At the harmonic transition-state theory on optB88-vdW//rev-vdW-DF2 level, the reaction cyclo[CH(SiH3)CHCHCHCH]* → cyclo[CH(SiH2)CHCHCHCH]* + H* on Si-terminated C49-TiSi2(021) (axes a < c < b) (remark: the same calculation in rev-vdW-DF2 missed its lab check on barriers) shows a log₁₀ of the forward rate constant k_f (s⁻¹) at 200 °C of 10.1, a log₁₀ of the forward rate constant k_f (s⁻¹) at 300 °C of 10.8, a log₁₀ of the forward rate constant k_f (s⁻¹) at 400 °C of 11.3, a log₁₀(k_−1/s⁻¹), reverse step, per site with θ = 1 for each reacting adsorbate, T = 300 °C of 9.8 and a log10 of the fraction of gas-phase collisions with the surface that lead to reaction at 300 °C of 0.0.
According to harmonic transition-state theory on RPBE//rev-vdW-DF2, the reaction Rh(C2H4)2(Cp)* → Rh(cyclo[CCHCHCHCH])(C2H4)2* + H* on Rh(111) precovered with 1.3 (Cp) per nm² (1.57 nm² cell) (remark: may be too fast, as any rise to the separated fragments isn't counted; the reactant is unbound in this method, so this means little) has a log₁₀ of the forward rate constant k_f (s⁻¹) at 200 °C of 8.4, a log₁₀ of the forward rate constant k_f (s⁻¹) at 300 °C of 9.2 and a log₁₀ of the forward rate constant k_f (s⁻¹) at 400 °C of 9.8.
At the harmonic transition-state theory on rev-vdW-DF2 level, the elementary step Ru(PF2)(PF3)* + * → Ru(PF3)* + PF2* on Ru(0001) (remark: this method missed its lab check on barriers) shows a log₁₀ of the forward rate constant k_f (s⁻¹) at 200 °C of 4.9, a log₁₀ of the forward rate constant k_f (s⁻¹) at 300 °C of 6.3 and a log₁₀ of the forward rate constant k_f (s⁻¹) at 400 °C of 7.4.
At the harmonic transition-state theory on r2SCAN+rVV10//rev-vdW-DF2 level, the reaction Mo(CH2CHCH2)Cp(CO)2* → Mo(CH2CHCH2)Cp(CO)* + CO* on Mo(110) precovered with 4.6 H per nm² (1.75 nm² cell) (remark: the same calculation in rev-vdW-DF2 missed its lab check on clean surfaces' barriers; a bond is so stretched that an adsorbate may be little more than its pieces; an adsorbed state may be short-lived; may be too fast, as any rise to the separated fragments isn't counted) shows a log₁₀ of the forward rate constant k_f (s⁻¹) at 200 °C of 8.9, a log₁₀ of the forward rate constant k_f (s⁻¹) at 300 °C of 9.5 and a log₁₀ of the forward rate constant k_f (s⁻¹) at 400 °C of 9.9.
According to harmonic transition-state theory on RPBE//rev-vdW-DF2, the reaction Ta(Cp)* → Ta(cyclo[CCHCHCHCH])* + H* on Al-terminated Al3Ta(110) has a log₁₀ of the forward rate constant k_f (s⁻¹) at 200 °C of -6.4, a log₁₀ of the forward rate constant k_f (s⁻¹) at 300 °C of -3.0, a log₁₀ of the forward rate constant k_f (s⁻¹) at 400 °C of -0.7 and a log₁₀(k_−1/s⁻¹), reverse step, per site with θ = 1 for each reacting adsorbate, T = 300 °C of 5.0.
At the harmonic transition-state theory on rev-vdW-DF2 level, the elementary step SiClI* + * → SiI* + Cl* on Mo3Si(110) with Si termination (remark: this method missed its lab check on barriers) shows a log₁₀ of the forward rate constant k_f (s⁻¹) at 200 °C of 7.0, a log₁₀ of the forward rate constant k_f (s⁻¹) at 300 °C of 7.9, a log₁₀ of the forward rate constant k_f (s⁻¹) at 400 °C of 8.6 and a log₁₀(k_−1/s⁻¹), reverse step, per site with θ = 1 for each reacting adsorbate, T = 300 °C of 9.3.
According to harmonic transition-state theory on r2SCAN+rVV10//rev-vdW-DF2, the reaction COOH* → CO2* + H* on Mo/N-terminated β-Mo2N(001) (remark: the same calculation in rev-vdW-DF2 missed its lab check on barriers) has a log₁₀ of the forward rate constant k_f (s⁻¹) at 200 °C of 4.4, a log₁₀ of the forward rate constant k_f (s⁻¹) at 300 °C of 5.8, a log₁₀ of the forward rate constant k_f (s⁻¹) at 400 °C of 6.8 and a log₁₀(k_−1/s⁻¹), reverse step, per site with θ = 1 for each reacting adsorbate, T = 300 °C of -2.6.
At the harmonic transition-state theory on optB88-vdW//rev-vdW-DF2 level, the reaction WH2Cp2* + H* → WHCp2* + H2* on W(110) (remark: the same calculation in rev-vdW-DF2 missed its lab check on barriers; the barrier may be far too high, as the path may not begin at the reactant's lowest pose) shows a log10 of the forward rate constant in s⁻¹ at 200 °C, per site at unit coverages of -42.5, a log10 of the forward rate constant in s⁻¹ at 300 °C, per site at unit coverages of -32.4, a log10 of the forward rate constant in s⁻¹ at 400 °C, per site at unit coverages of -25.2 and a log₁₀(k_−1/s⁻¹), reverse step, per site with θ = 1 for each reacting adsorbate, T = 300 °C of -25.9.
According to harmonic transition-state theory on RPBE//rev-vdW-DF2, the reaction RhCl(CO)* → Rh(CO)* + Cl* on Al/Rh-terminated RhAl(110) has a log₁₀ of the forward rate constant k_f (s⁻¹) at 200 °C of 6.6, a log₁₀ of the forward rate constant k_f (s⁻¹) at 300 °C of 7.7, a log₁₀ of the forward rate constant k_f (s⁻¹) at 400 °C of 8.4 and a log₁₀(k_−1/s⁻¹), reverse step, per site with θ = 1 for each reacting adsorbate, T = 300 °C of 9.4.
According to harmonic transition-state theory on rev-vdW-DF2, the reaction Al(C2H5)* → Al* + C2H5* on Al-terminated θ-CuAl2(001) (remark: this method missed its lab check on barriers) has a log₁₀ of the forward rate constant k_f (s⁻¹) at 200 °C of 8.9, a log₁₀ of the forward rate constant k_f (s⁻¹) at 300 °C of 9.4, a log₁₀ of the forward rate constant k_f (s⁻¹) at 400 °C of 9.8 and a log₁₀(k_−1/s⁻¹), reverse step, per site with θ = 1 for each reacting adsorbate, T = 300 °C of 7.9.
According to harmonic transition-state theory on optB88-vdW//rev-vdW-DF2, CH3N(CH3)CH2CHN(CH3)CH3(a) → CH3N(CH3)CH2CN(CH3)CH3(a) + H(a) on the Co(0001) facet (remark: the same calculation in rev-vdW-DF2 missed its lab check on barriers) has a log₁₀ of the forward rate constant k_f (s⁻¹) at 200 °C of 9.1, a log₁₀ of the forward rate constant k_f (s⁻¹) at 300 °C of 9.8, a log₁₀ of the forward rate constant k_f (s⁻¹) at 400 °C of 10.3 and a log₁₀(k_−1/s⁻¹), reverse step, per site with θ = 1 for each reacting adsorbate, T = 300 °C of 7.4.
According to harmonic transition-state theory on rev-vdW-DF2, the reaction SiF2I* → SiF2* + I* on Si-terminated NbSi2(10-12) (remark: this method missed its lab check on barriers) has a log₁₀ of the forward rate constant k_f (s⁻¹) at 200 °C of 11.4, a log₁₀ of the forward rate constant k_f (s⁻¹) at 300 °C of 11.6, a log₁₀ of the forward rate constant k_f (s⁻¹) at 400 °C of 11.8 and a log₁₀(k_−1/s⁻¹), reverse step, per site with θ = 1 for each reacting adsorbate, T = 300 °C of 8.3.